First-principles data

compound & symmetry & system & method & remark & result \\
\hline
Na4MoN2S2 & P-1 & - & r2SCAN & doubtful & orientationally averaged effective hole mass (harmonic average) 4.312 m₀ \\
PdIn & C2/m & - & HSEsol & - & DOS near EF (about ±0.4 eV) 0.308 states/eV per atom \\
Ca2 Cu4 Ge3 Pd1 & P4̄m2, no. 115 & neutral germanium interstitial (Geᵢ), 30-atom cell, from the pure elements & PBEsol & - & defect formation energy 1.30 eV \\
Nb4 S5 Te1 & Cm, no. 8 & - & r2SCAN & - & DOS near EF (about ±0.4 eV) 0.510 states/eV per atom \\
ZrCoGe & Pnma & (010) surface, 3.9 Å film & HSE06 & doubtful & theoretical minimum direct energy gap 0.364 eV \\
Ag1 Au1 Pd2 Sn4 & P2/m, no. 10 & neutral gold antisite on the silver site (Au_{Ag}), 32-atom cell, from the pure elements & HSE06 & doubtful: it includes the strain energy of another functional's geometry & defect formation energy -0.48 eV \\
ScTi3In3 & P63/m & (0001) surface, 7.0 Å film & HISS & doubtful: it includes the strain energy of another functional's geometry & E_surf 1.32 J/m2 \\
Br6 Tl2 W1 & I4/m, no. 87 & (101) facet, 17.6 Å film & r2SCAN & - & DOS near EF (about ±0.2 eV) 1.234 states/eV per atom \\
As2 Ga3 P1 & Cmc2₁, no. 36 & - & PBEsol & - & theoretical minimum direct energy gap 0.755 eV \\
Na1 O8 Rb3 Ru2 & P3̄m1, no. 164 & neutral sodium interstitial (Naᵢ), 28-atom cell, from the pure elements & MACE-MPA-0 (machine-learned potential) & - & defect formation energy -0.79 eV \\
Nb1 O4 Rh1 & P2/c, no. 13 & - & r2SCAN+D3(BJ) & - & E_f -2.06 eV/atom \\
Bi1 Cs1 Sr1 & P4/nmm, no. 129 & - & MACE-MPA-0+D3(BJ) (machine-learned potential) & - & E_f -0.70 eV/atom \\